First-principles data

Task: estimate the DFT (PBEsol) result for Zr5In3B (P6_3/mcm).
Answer: net magnetic moment 0.00 μB/atom

Q: What does r2SCAN+U give for SrNi3O6 (R-3c)?
A: The formation energy is -1.41 eV/atom.

Q: What does DFT (r2SCAN) give for U2Co3Si5 (Ibam)?
A: The volume is 14.8 Å³/atom.

Task: estimate the HSE06+D3 result for Mg(IO3)2 (P-3).
Answer: calculated band gap 4.87 eV

Q: What does DFT (PBE) give for LiGeBO4 (I-4)?
A: The formation energy is -2.08 eV/atom.

Task: estimate the DFT (r2SCAN) result for CaY3Au6 (P4/mmm).
Answer: shear modulus 32 GPa and Young's modulus 86 GPa

Q: What does DFT (r2SCAN) give for V3MnN (Pm-3m)?
A: The net magnetic moment is 0.08 μB/atom.

Task: estimate the DFT (r2SCAN) result for Cs2HgTa2O7 (Imm2).
Answer: volume 16.3 Å³/atom

Task: estimate the DFT (r2SCAN) result for ordered TlW1.5Mo1.5Te3 (P-6).
Answer: bulk modulus 38 GPa

Task: estimate the DFT (r2SCAN) result for Cs5MnO4 (P-1).
Answer: formation energy -1.45 eV/atom

Q: What does DFT (PBE) give for MnCr3N4 (P-6m2)?
A: The net magnetic moment is 0.00 μB/atom.

Q: What does DFT (r2SCAN) give for Ca3Mn2FeGe3 (Pmmn)?
A: The density is 4.44 g/cm³, the cohesive energy is 3.75 eV/atom and the states at Fermi level is 0.265 per eV per atom.